First-principles data

Crystal & Space group & Case & Functional & Remark & Result \\
\hline
chlorine-terminated Si(001) 2×1 surface & - & band of the Ge-Cl stretch of Cl bonded to Ge (one mode per cell) at the reacting site before the step SiCl2(g) + Cl* → SiCl3* (at a surface Ge atom next to Ge), in-plane cell area of 2.4 nm² & r²SCAN+rVV10 & - & harmonic vibrational frequency 405 1/cm \\
O vacancy near the interface between amorphous HfO2 and monolayer MoS2, HfO2 on top & - & 1.1 Å into the amorphous HfO2 from interface 1, total charge +1, reaction: H in the O vacancy → the vacancy + H on a nearby anion & HISS + transition-state theory with a kT/h prefactor & one path at one site in one model; may include a change elsewhere in the stack; not checked against measurements & base-10 logarithm of the zero-point-corrected forward rate in s⁻¹ at 125 °C 0.9; base-10 logarithm of the zero-point-corrected forward rate in s⁻¹ at 400 °C 6.0; log10(k_reverse [s⁻¹]) at 125 °C, incl. ZPE 9.8; log10(k_reverse [s⁻¹]) at 400 °C, incl. ZPE 11.3 \\
*SiClN(CH3)2 → *N(CH3)2 + *SiCl on the Si-terminated (112) facet of tetragonal-phase MoSi2 & - & - & rev-vdW-DF2 & this method missed its lab check & barrier height from the adsorbed reactant to the transition state 0.16 eV \\
IGZO & P2/m & (V_Ga–V_O) defect complex, Ga and Zn ordered in rows, charge 0, spin 1/2, on the O site with 2 Ga and 2 Zn at a mean 1.99 Å, about C1 symmetry, nucleus: O with 1 Ga at 1.88 Å and 1 Zn at 1.99 Å, with the most spin & r²SCAN on HSE06 geometries & in a test radical the isotropic part was over 25% off the all-electron value & ¹⁷O A_iso -86.4 MHz; anisotropic ¹⁷O hyperfine coupling constant b (A∥ = a + 2b) -106 MHz \\
excess Ir atom in non-crystalline Ti42C17N41 & - & optimized from starting points in the largest free-volume pockets, avg. over sites & PBEsol on r²SCAN geometries & not checked against measurements; a learned potential made the glass & solution energy with respect to elemental bulk Ir 0.58 eV \\
clean cubic TaN(100) in a distorted geometry & - & surface Ta atom (bonded to 5 N, and to Cl of the adsorbate; 0.6 Å below the adsorbate-free surface's top heavy atom; one of 4 alike) beside reacted SiCl4 (split into Si (on N) and 4 × Cl (on Ta)), θ = 0.65 nm⁻² & r²SCAN ΔSCF on r²SCAN+rVV10 geometries & its lab check passed, but had no case like this; the thin slab distorts; the surface is metastable, as it has a lower form; the slab is probably too thin, so it may be 0.4 eV off; other products may be lower & EB(Ta 4f7/2) − EB(substrate Ta 4f7/2) -0.05 eV; initial-state term of ΔEB(Ta 4f7/2) relative to the substrate line -0.18 eV; final-state term of ΔEB(Ta 4f7/2) relative to the substrate peak 0.13 eV \\
the gas-phase dissociation SnMe(NH2)2⁻ → Sn(NH2)2⁻ + CH3 & - & - & ωB97M-V//ωB97X-D3(BJ) & not checked against measurements & dissociation energy D_0 2.60 eV \\
cristobalite-like germanium diselenide & I-42d & O_Se defect & r²SCAN+rVV10 with HSE06 band edges & a further charge may be stable & most positive stable charge state 0.00 e \\
gas-phase dissociative electron attachment e⁻ + MeOH → CH3⁻ + OH & - & parent molecule: methanol & ωB97M-V//ωB97X-D3(BJ) & not checked against measurements & thermochemical threshold at 0 K 3.84 eV \\
reaction Ti(N(CH3)2)* → Ti(CH3NCH2)* + H* on Si/Ti-terminated C54-TiSi2(131) (axes a < b < c) & - & - & optB88-vdW//rev-vdW-DF2 & this method puts whole depositions too far uphill & reaction energy relative to isolated adsorbed species, without coadsorbate interactions 0.28 eV \\
Nb- and N-doped o-HfO2 (Pca2₁), Nb on 12.5% of cation sites and N on 6.25% of anion sites & - & cell and ions relaxed to zero stress, single Hf28Nb4O60N4 SQS cell & r²SCAN+rVV10 & - & crystallographic density 10.070 g/cm^3; effective polar phonon frequency 312 1/cm \\
dissociative attachment of a free electron to an isolated AuO molecule to form Au⁻ and O & - & - & ωB97M-V//ωB97X-D3(BJ) & not checked against measurements; unsure, as CCSD(T) disagrees; includes a large, rough spin-orbit shift & thermochemical threshold at 0 K 0.29 eV \\
P substituting for Sc at the Σ5 (310)[001] symmetric tilt grain boundary in L12 Al3Sc & - & 1.89 solutes per nm² of boundary & LAK + Landauer transport & the same calculation in r2SCAN missed its lab check on pure metals' clean boundaries; may not be converged & RA_doped − RA_clean 0.46 fΩ m²; resistance–area product (RA) 2.27 fΩ m²; R̄ 56.7 %; G/A (Landauer) 0.2500 ×10¹⁵ S/m² \\
amorphous SiO2 with 4.1 OH per nm² & - & bis(ethylcyclopentadienyl)ruthenium adsorbed on a full inhibitor layer of pivalic acid (bound by tBuCOOH + OH* → C5H9O2* + H2O; 2.8 per nm²), less one molecule per cell,, 1.45 nm² cell & transition-state theory on optB88-vdW//r²SCAN+rVV10 & not checked against measurements; one patch of a glass that a learned potential made; the slab has a lower form; with estimated vibrations & Arrhenius activation energy Ea,des for desorption of the intact molecule, T = 250 °C 1.17 eV; log10 of the rate constant for non-dissociative desorption in s⁻¹ at 150 °C 4.2; log10 of the rate constant for non-dissociative desorption in s⁻¹ at 250 °C 6.9; log10 of the rate constant for non-dissociative desorption in s⁻¹ at 350 °C 8.7 \\
non-crystalline In–Ga–Zn oxide with [In]:[Ga]:[Zn] = 5:1:3 & - & In atom (neighbours O at 2.04, 2.05, 2.05, 2.24 and 2.51 Å; nearest metal Ga at 3.22 Å; 2.28 Å from the defect) at an O vacancy (charge +2; the missing O was bonded to 3 In and 1 Zn; nearest metals In at 2.3 Å, In at 2.7 Å, Zn at 2.7 Å, In at 2.8 Å and In at 3.4 Å) & HSE06 on r²SCAN geometries & such values missed their lab check, which had only other elements; a learned potential made the glass; includes a lasting rearrangement of the glass & ¹¹⁵In quadrupolar coupling constant C_Q 380 MHz; EFG tensor asymmetry 0.60 \\
non-crystalline In–Ga–Zn oxide with [In]:[Ga]:[Zn] = 3:2:1 & - & O atom (neighbours Ga at 1.84 Å (which has 3 O), Ga at 1.92 Å (4 O), In at 2.12 Å (6 O); 2.73 Å from the defect) at an O vacancy (charge +1; the missing O was bonded to 3 In and 1 Ga; nearest metals Ga at 1.8 Å, In at 2.3 Å, In at 2.6 Å, In at 2.7 Å and In at 3.7 Å) & r2SCAN & not checked against measurements; a learned potential made the glass; this form is never the stable one in HSE06 & isotropic hyperfine interaction constant of the ¹⁷O nucleus -71.0 MHz; oxygen-17 principal hyperfine parameter A of smallest magnitude -61.5 MHz; ¹⁷O hyperfine coupling Ayy (intermediate-magnitude principal value) -62.0 MHz; largest-magnitude principal value of the ¹⁷O hyperfine tensor -89.6 MHz \\